Simulation summary

Formula; Space group; System; Theory; 589 nm refractive index with excitonic contributions included; experiment
tetragonal ordered Mg₀.₅Zn₀.₅S; I-42d, tetragonal; -; HSE06+BSE; 2.386; -
monoclinic Al₂CaO₄; P2₁/m, monoclinic; -1.6% (001) biaxial strain; HSE06+BSE; 1.834; unstrained Al2CaO4 (P21/c): refractive index 1.643 (at 589 nm, single value)
zinc-blende BP; F-43m; -3.6% biaxial strain in the (111) plane; G0W0+BSE; 3.211; unstrained BP (zincblende, F-43m): refractive index 3.1 (300 K)
AlN; Fm-3m; -; G0W0+BSE; 2.242; AlN (P63mc): refractive index 2.15 (at 413.3 nm)
monoclinic LaCN₂I; P2₁/m, monoclinic; -; HSE06+BSE; 2.474; -
LiCuAl2Se4; I-4; -; G0W0+BSE; 2.657; -
cubic Sr₃SiO₅; P-43m, cubic; -; G0W0+BSE; 1.822; Sr3SiO5 (P4/ncc): refractive index 1.785 (at 589 nm, least principal value)
orthorhombic HfGeO₄; Cmmm, orthorhombic; at 5 GPa; HSE06+BSE; 2.077; -
monoclinic Al₂ScCu₃O₆; C2/m, monoclinic; -; HSE06+BSE; 2.483; -
trigonal ordered Ba₀.₅Sr₀.₅CaOS; P3m1, trigonal; -; HSE06+BSE; 2.186; -
rhombohedral KFrI₂; R-3m, rhombohedral; +3% biaxial strain in (0001), no Poisson relaxation; HSE06+BSE; 1.923; -
rhombohedral SnZnSc₂O₆; R3, rhombohedral; -; G0W0+BSE; 2.113; -